First-principles data

[r²SCAN+rVV10] hexagonal MoTe2(0001)/Ba2ZnN2(001) interface: work of separation = 0.605 J/m², shortest distance across = 3.64 Å, interface dipole = 2.65 eV